| crystal | space group | system | theory | remark | result |
|---|---|---|---|---|---|
| Mg3ZnSe4 | I-42m | - | DFT-PBEsol | - | volume 25.2 Å³/atom |
| PbLa2TiO6 | R-3 | - | DFT-HSE06 | - | formation energy -2.87 eV/atom |
| NaH3N3C3O3Cl | R3m | - | AM05 | - | mean electronic relative permittivity 2.346; long-wavelength refractive index (mean over directions) 1.532; birefringence (extraordinary less ordinary index) -0.242 |
| Ca3Mg | Pm-3m | - | DFT-HSE06 | without LO-TO splitting | highest zone-center phonon frequency 187 cm-1 |
| K2NaP | F-43m | - | DFT-HSE06 | - | density 2.021 g/cm³; mean distance to the nearest neighbour 3.279 Å; lattice constant a 7.573 Å; mean distance from the P site to its 8 nearest neighbours 3.279 Å |
| Nb3Mo3RuRh | Pmm2 | - | PET-OMat-S (machine-learned potential) | - | shear modulus (Hill average) 97.74 GPa; Young's modulus (Hill average) 256.0 GPa; Poisson's ratio (Hill average) 0.310; longitudinal speed of sound in a polycrystal 6.016 km/s; transverse speed of sound in a polycrystal 3.159 km/s; elastic Debye temperature 414.6 K |
| Mg2PdNi | P4/mmm | - | HISS | - | density of states within about 0.2 eV of the Fermi level 0.236 states/eV per atom |
| Pb2Si | Imma | - | DFT-r2SCAN | - | volume 32.7 Å³/atom |
| Li2CaOSe | P4/mmm | - | DFT-PBEsol | - | calculated smallest direct gap 2.579 eV |
| Eu2HfZrP4 | P2/m | - | PBEsol+U | not the ground state | net magnetic moment 1.72 μB/atom |
| Mg2HgZn5Te8 | P3m1 | - | SG4 | - | hole mass (harmonic mean over directions) 0.240 m_e |
| Ga3AlNP3 | Pmm2 | - | DFT-PBEsol | without LO-TO splitting | highest zone-center phonon frequency 495 cm-1 |
| V4Se4BrCl3 | Cm | - | rVV10 | doubtful | mean electron effective mass 2.08 m_e |
| BaAg2SnTe4 | I222 | - | DFT-PBEsol | - | formation energy -0.50 eV/atom |
| AuGeP | P3m1 | - | DFT-HSE06 | - | elastic constant C13 83.03 GPa; elastic constant C33 146.8 GPa; elastic constant C44 16.44 GPa; Poisson's ratio (Hill average) 0.393; longitudinal speed of sound in a polycrystal 3.761 km/s; transverse speed of sound in a polycrystal 1.579 km/s |
| W2STe2Se | Cm | - | r²SCAN+rVV10 | - | formation energy -0.39 eV/atom |
| Al4AsSb3 | R3m | - | TPSS | - | hole mass (harmonic mean over directions) 0.211 m_e |
| Fe2Pd | Cmmm | - | DFT (LDA) | - | net magnetic moment 1.52 μB/atom |
| RbBaHgAs | F-43m | - | DFT-PBEsol | - | lowest optical phonon at the zone centre (negative if imaginary) 50.81 cm⁻¹; birefringence (extraordinary less ordinary index) 0.000 |
| Zr3SiO8 | I-42m | on the lattice of Zr3GeO8 | HSE06+BSE | - | binding energy of the lowest direct exciton 0.739 eV; energy of the lowest bright exciton 5.267 eV; refractive index at 589 nm with excitons 2.203 |
| B8P5Sb3 | Pm | - | DFT-r2SCAN | - | calculated band gap 0.35 eV |
| RbYSTe | R3m | - | DFT-PBEsol | - | volume 30.8 Å³/atom |
| GaAl2Sb3 | P3m1 | at 4 GPa | RS-DDH | - | calculated band gap 1.26 eV |
| MoSiN2 | P3m1 | - | PET-MAD-S 1.6 (machine-learned potential) | without LO-TO splitting | highest zone-center phonon frequency 1000 cm-1 |